* PbNa2Br4 (space group Cmmm): LDA (remark: doubtful: it includes the strain energy of another functional's geometry) E_form -1.50 eV/atom
* Cu2Cd2Ca3As4 (space group P-3m1), biaxially strained by -0.75% in the (11-20) plane: HSE06 mean atomic volume 21.7 Å³/atom
* Mo3W2Ta (space group P4/mmm): PET-MAD-S 1.6 (machine-learned potential) (remark: without LO-TO splitting) top zone-centre optical mode 238 1/cm
* AgKF6 (space group R-3m), at a pressure of 4.5 GPa: DD-RSH-CAM computed bandgap 5.81 eV
* HfSn2S5Se (space group Cm): r2SCANh computed bandgap 1.39 eV
* Na2LiAg3C6 (space group R32): PBEsol reciprocal of the direction-averaged inverse hole effective mass 1.585 mₑ, G_VRH 15.06 GPa, Hill-averaged Young's modulus 39.20 GPa, ω_max(Γ) of the simulation cell 1977 1/cm, energy relative to the composition-weighted average of LiAgC2 and NaAgC2 in their P-6m2 forms 3.433 meV per atom, ν_H 0.301
* AgCu2Al (space group P4/mmm): r2SCAN density 7.960 g/cm3, nearest-neighbor distance averaged over all atoms 2.637 Å, lattice parameter a 3.964 Å, unit cell dimension c 3.478 Å, average of the 12 shortest interatomic distances from the Ag site 2.692 Å
* TaCrSrBaO6 (space group F-43m): PBEsol (remark: not the ground state) G_VRH 109.9 GPa, Hill-averaged Young's modulus 273.9 GPa, ω_max(Γ) of the simulation cell 809.9 1/cm, highest spin magnetic moment among all atomic sites 2.395 μB, energy relative to the composition-weighted average of Sr2CrTaO6 and Ba2CrTaO6 in their I4/m forms 6.936 meV per atom, ν_H 0.246
* rhombohedral bismuth(III) selenide (space group R-3m): PET-OMAD-S+D3(BJ) (machine-learned potential) (remark: without LO-TO splitting) top zone-centre optical mode 184 1/cm; vs observed: highest zone-centre phonon = 180 cm⁻¹ (bulk A1g(2) mode, cooled in He-flow cryostat, Raman scattering)
* Bi2MgCaRb2 (space group P-4m2): r2SCAN reciprocal of the direction-averaged inverse hole effective mass 0.750 mₑ
* Au2Sr4AsP (space group P2/m): PET-MAD-S 1.6+D3(BJ) (machine-learned potential) E_form -1.03 eV/atom
* GaAl2P2Sb (space group Imm2): PBEsol softest optical mode frequency at q = 0 (negative if unstable) 67.54 1/cm